First-principles data

1. Mg diffusion along the (11-21)[1-100] symmetric tilt grain boundary in hcp Ru: GGA-PBEsol (remark: the same calculation in r2SCAN missed its lab check) migration barrier of the pair of substitutional Mg and a vacancy on Ru sites (along [1-100]) 1.65 eV, migration barrier of the pair of substitutional Mg and a vacancy on Ru sites (along [11-2-6]) 1.65 eV